Computed values

1. (211) MgAl₂Se₄ surface [No. 82]: r2SCAN+rVV10 γ_surf 0.75 J/m²
2. (111) Mo₃MnC₂ surface [No. 7]: r2SCAN γ_surf 2.62 J/m²